Computed values

We ran GGA-PBE on Co2NiSi6 (P-3m1) (-1.2% biaxial strain in the (11-20) plane) and found that its average DOS within approximately ±0.2 eV of the Fermi level is 0.229 states/eV per atom, its strain energy is 3.895 meV/atom and its ⟨σ∥⟩ (tension positive) is -3.939 GPa.

When tetragonal Ge2C (No. 119) is calculated with rVV10 (remark: doubtful), the average DOS within approximately ±0.2 eV of the Fermi level is 0.068 states/eV per atom.

We ran GGA-PBEsol on trigonal Zn5MgO6 (No. 156) (+2% equibiaxial strain in (0001)) and found that its unit-cell parameter a is 3.312 Å, its c-axis lattice parameter is 15.25 Å, its theoretical density is 5.127 g/cm³, its ⟨dNN⟩ is 1.988 Å, its distance from oxygen to the closest atom in its first coordination shell is 1.980 Å and its longest O bond length in the first coordination shell is 1.998 Å.

We ran HSE06@PBE on ZrPCl (P3m1) (+0.8% biaxial strain in the (0001) plane) and found that its calculated band gap is 2.57 eV.